Simulation summary

At the optB86b-vdW level, Sn-site Ga (GaSn) in SnGeS2Se2 in P2_1/m (1-in-4 replacement) (remark: doubtful: it includes the strain energy of another functional's geometry) shows a substitution energy of 0.28 eV.